First-principles data

1. clean Ge(001)-(2×1) surface, neutral Pb atom on Ge's site, surface cell area 1.28 nm²: RPBE//r²SCAN+rVV10 (remark: r2SCAN+rVV10 missed its lab check; includes a rearrangement of the surface) ΔE(9→3) under a dimer row, negative when favorable -0.29 eV, E(layer 4, under a dimer row) − E(layer 9) -0.09 eV
2. clean Si(001)-(2×1) with a top layer of As, neutral In atom on Si's site, surface cell area 2.36 nm²: RPBE//r²SCAN+rVV10 (remark: r2SCAN+rVV10 missed its lab check; includes a rearrangement of the surface) ΔE(9→3) under a dimer row, negative when favorable 0.27 eV